formula & symmetry & case & functional & remark & number of unpaired electrons (q = +2) & number of unpaired electrons (q = 0) & number of unpaired electrons (q = -1) & number of unpaired electrons (q = -2) \\
\hline
monoclinic ordered CuAlTe$_{0.5}$Se$_{1.5}$ & C2, monoclinic & Se vacancy (V$_{\mathrm{Se}}$), 4c (0.25, 0.26, 0.75) & r2SCAN with HSE06 band edges & further charges may be stable & 0.00 & 0.00 & 1 & 0.00 \\